DFT results

r²SCAN+U run on Nd₂Co(SO₄)₂(TeO₃)₂ (P1̄) finished: ratio of bulk modulus to shear modulus = 2.09, longitudinal sound velocity vL = 3.93 km/s, transverse wave speed cT = 2.13 km/s, average speed of sound = 2.37 km/s, ΘD = 290 K, theoretical minimum κL = 0.77 W m-1 K-1
r²SCAN+rVV10 run on Pb₆S₅ (C2/m) (remark: metallic, and in good metals electrons carry most of the heat) finished: ratio of bulk modulus to shear modulus = 2.48, longitudinal sound velocity vL = 3.08 km/s, transverse wave speed cT = 1.58 km/s, average speed of sound = 1.77 km/s, ΘD = 175 K, theoretical minimum κL = 0.38 W m-1 K-1
r²SCAN+rVV10 run on BaSc₂Te₄ (Pnma) finished: ratio of bulk modulus to shear modulus = 1.79, longitudinal sound velocity vL = 3.91 km/s, transverse wave speed cT = 2.21 km/s, average speed of sound = 2.46 km/s, ΘD = 231 K, theoretical minimum κL = 0.46 W m-1 K-1
r²SCAN+U run on MnH2Se2O8 (P21/c) finished: ratio of bulk modulus to shear modulus = 1.55, longitudinal sound velocity vL = 3.84 km/s, transverse wave speed cT = 2.26 km/s, average speed of sound = 2.50 km/s, ΘD = 318 K, theoretical minimum κL = 0.85 W m-1 K-1